DFT results

Formula & Symmetry & Method & Result \\
\hline
CaSc(BO3)2 & R-3 & r²SCAN & electric field gradient Vzz at Ca -1.67 ×10²¹ V/m²; quadrupole asymmetry parameter for calcium 0.00; Ca quadrupolar coupling constant CQ (absolute value) 1.65 MHz; position of the highest-frequency peak in the calcium NQR spectrum 0.353 MHz; electric field gradient Vzz at Sc -1.60 ×10²¹ V/m²; quadrupole asymmetry parameter for scandium 0.00 \\
LaScP2 & R-3m & r²SCAN & NN Sc–P separation 2.74 Å; NN La–P separation 2.96 Å \\